| Compound | Symmetry | Method | Atomic volume [Å^3/atom] |
|---|---|---|---|
| PbZn2O4 | Fd-3m, #227 | DFT (PBE) | 13 |
| Nb2Mo2O11 | R-3m | SevenNet-l3i5+D3(BJ) (machine-learned potential) | 16 |